Computed values

We ran HSE06 ΔSCF on r²SCAN+rVV10 geometries on an N atom (in C4H14HfN3; bonded to 2 H and Hf; accepting an H bond from N) of the adsorbed product of the step N-Hf(NMe2)3* + NH3 → N-Hf(NH2)(NMe2)2* + HNMe2 (earlier: Hf(NMe2)4 binds at N-H and loses NMe2 as HNMe2) on β-Si₃N₄(0001) slab terminated by 6.0 NH₂ and 6.0 NH per square nanometer of surface (θ = 0.67 nm⁻²) (remark: not checked against measurements; the product may have lower forms) and found that its core-level N 1s binding-energy shift (relative to N bonded to 3 H in gaseous NH3) is -4.34 eV. When an O vacancy (charge +2; 0.4 Å into the amorphous Al2O3 from the interface; nearest its centre are O at 1.3 Å, In at 2.1 Å and Al at 2.2 Å) in a stack of amorphous Al2O3 on amorphous InGaZnO4 is calculated with PBEsol on HSE06 geometries (remark: atoms' shifts narrowly missed their lab check; one small model of the interface; includes a wider rearrangement of the stack; atoms move off their sites), the initial-state O 1s binding-energy shift caused by the defect (one atom 1.3 Å from the defect's centre) is 0.51 eV, the initial-state In 3d binding-energy shift caused by the defect (one atom 2.1 Å from the defect's centre) is -0.01 eV, the initial-state Al 2p binding-energy shift caused by the defect (one atom 2.2 Å from the defect's centre) is 0.43 eV, the initial-state O 1s binding-energy shift caused by the defect (one atom 2.3 Å from the defect's centre) is 0.70 eV, the initial-state Al 2p binding-energy shift caused by the defect (one atom 2.5 Å from the defect's centre) is 0.44 eV and the initial-state In 3d binding-energy shift caused by the defect (one atom 2.6 Å from the defect's centre) is 0.46 eV. We ran PBEsol on interstitial Cu at the Σ5 (310)[001] symmetric tilt grain boundary in diamond-cubic Si (charge state +1, single solute atom in a 0.94 nm² boundary cell) (remark: not checked against measurements; no finite-size charge correction) and found that its segregation energy from an interstitial site in bulk Si (negative if bound) (most stable site) is -0.36 eV. We ran r²SCAN on an In atom (with a share of the trapped electrons; neighbours O at 2.12, 2.16, 2.18 and 2.46 Å; nearest metal Ga at 2.67 Å; 1.44 Å from the defect) at an O vacancy (charge 0; the missing O was bonded to 1 In, 2 Ga and 1 Zn; nearest metals In at 1.4 Å, Ga at 1.8 Å, Zn at 2.5 Å, Ga at 2.5 Å and Ga at 3.5 Å) in amorphous mixed oxide of indium, gallium and zinc in the atomic proportions 1:2:1 (remark: such values missed their lab check, which had only other elements; a learned potential made the glass) and found that its quadrupole coupling C_Q of ¹¹⁵In is 304 MHz and its field-gradient asymmetry η is 0.68. We ran CCSD(T)//ωB97X-D3(BJ) on the gas-phase dissociative electron attachment e⁻ + AlMe2Et → AlMeEt⁻ + CH3 (remark: not checked against measurements) and found that its thermochemical threshold energy at 0 K is 2.49 eV. When an O atom (bonded to 4 In at 2.10 to 2.38 Å) in amorphous mixed oxide of indium, gallium and zinc in the atomic proportions 2:1:1 (defect-free quenched configuration #1) is calculated with LAK on r²SCAN geometries (remark: such values missed their lab check; a learned potential made the glass; the sign means little, as η is near 1), the quadrupole coupling C_Q of ¹⁷O is -1.25 MHz. When Li on Ga's site in wurtzite GaN in P63mc (charge -1, spin 1/2, about C3v symmetry, nucleus: Ga with 4 N at 1.95 to 1.96 Å, 2.97 Å from the atom with the most spin) is calculated with DD-PBE0 on HSE06 geometries (remark: the isotropic part lacks core polarization), the isotropic ⁶⁹Ga hyperfine coupling a is -4.36 MHz and the axial ⁶⁹Ga hyperfine coupling b (A∥ = a + 2b) is 0.32 MHz. We ran rev-vdW-DF2 on I atom transfer from adsorbed TaI₃ to the Si-terminated TaSi₂(10-12) surface, leaving TaI₂* and found that its Ta-I distance in the transition state (breaking bond) is 3.48 Å, its magnitude of the transition state's imaginary frequency (rigid slab) is 52 cm-1, its net Bader charge on the adsorbate in the transition state is -0.17 e and its zero-point correction to the forward barrier is -0.01 eV. We ran r²SCAN on an extra Ir atom in amorphous Si3N4 (charge +2, mean over cells' lowest sites) (remark: a learned potential made the glass; the guest binds to a flaw of the glass in some cells) and found that its Bader charge of Ir is 0.41 e and its net spin moment is 1 μB. When O₂Zr in P4₂/nmc (tetragonal structure, in shear on (010) along [001], other stresses relaxed) is calculated with r²SCAN, the distance between the Zr-O neighbours that the load stretches most (at 5.2% shear strain) is 2.554 Å, the distance between the Zr-O neighbours that the load stretches most (at 5.7% shear strain) is 2.570 Å, the distance between the Zr-O neighbours that the load stretches most (at 6.1% shear strain) is 2.588 Å and the distance between the Zr-O neighbours that the load stretches most (at 7% shear strain) is 2.627 Å. When NTa₂ in P-3m1 is calculated with r²SCAN+SOC + Boltzmann transport (remark: the same calculation in r2SCAN missed its lab check), the phonon-limited resistivity at 673 K (along a) is 62.2 μΩ cm, the phonon-limited resistivity at 673 K (along c) is 34.2 μΩ cm and the phonon-limited resistivity at 673 K (averaged over directions) is 48.9 μΩ cm. We ran rev-vdW-DF2//r²SCAN+rVV10 on HfCl4 adsorbed on a full inhibitor layer of butylphosphonic acid (bound by BuPO3H2 → PC4H10O3* + ½ H2; 5.7 per nm²) on bare ruthenium(0001) (lateral cell area: 1.57 nm²) (remark: not checked against measurements; the reference layer relaxed to a lower form) and found that its molecular adsorption energy (negative if bound) is -0.38 eV. We ran r²SCAN on an interstitial Cl atom in c-AsB (remark: this charge state isn't settled) and found that its distance from the Cl atom to its nearest neighbour, B (charge 0) is 1.80 Å. When the reaction hfac* + O* → CF3C(O)CC(CF3)O* + OH* on Rh(111) (hfac: hexafluoroacetylacetonate) is calculated with harmonic transition-state theory on rev-vdW-DF2 (remark: this method missed its lab check on barriers), the log10 of the forward rate constant in s⁻¹ (200 °C, per site at unit coverages) is -0.4, the log10 of the forward rate constant in s⁻¹ (300 °C, per site at unit coverages) is 2.1, the log10 of the forward rate constant in s⁻¹ (400 °C, per site at unit coverages) is 3.8 and the log10 of the backward rate constant in s⁻¹ (300 °C, per site at unit coverages) is 5.1. When gaseous Mo(PMe3)2⁻ (sextet, anion of: bis(trimethylphosphine)molybdenum) is calculated with B2GP-PLYP-D3(BJ)//ωB97X-D3(BJ) (remark: a ground state's spin is unsure; more diffuse functions might bind the anion more; the ion is at best metastable), the electronic energy of the quartet relative to the sextet is -0.08 eV. When the gas-phase dissociative ionization e⁻ + ZrCl4(NMe3) → ZrCl3(NMe3) + Cl⁺ + 2 e⁻ is calculated with PBE0-D3(BJ)//ωB97X-D3(BJ) (remark: not checked against measurements), the thermochemical threshold energy at 0 K is 17.60 eV.